At the ωB97X-D3(BJ) level, the addition MoO<sub>2</sub>Cl<sub>2</sub>(g) + H<sub>2</sub>O(g) → MoO(OH)<sub>2</sub>Cl<sub>2</sub>(g) shows a Hirshfeld charge on the Mo in the product of 0.92 e.

According to HSE06 ΔSCF, an Al atom (bonded to 5 O at 1.77 to 2.10 Å; 2.0 Å into the amorphous Al2O3 from the interface) in a stack of Al<sub>2</sub>O<sub>3</sub>/Ge(001) (remark: atoms' shifts narrowly missed their lab check; one small model of the interface; the frozen core made Al's shifts 12% off in test molecules) has a core-level Al 2p binding-energy shift (relative to the mean line inside the amorphous Al2O3) of 0.00 eV.

At the DFT-r2SCAN level, a Fe-on-Mg substitution in cubic magnesium monoxide in Fm-3m shows a local moment on the Fe atom (charge 0, in its PAW sphere) of 3.60 μB and a local moment on the Fe atom (charge -1, in its PAW sphere) of 2.83 μB.

According to r2SCAN+rVV10, the removal of one surface atom as H2O(g) on rearranged form of amorphous Al2O3 with F, after adsorbing 5.4 HF per nm² (1.11 nm² cell) (remark: not checked against measurements; a rebuilt layer, which a real surface needn't reach; an upper bound; one patch of a glass that a learned potential made) has a removal energy (at the easiest site found, with any ligands taken from the surface) of 1.04 eV.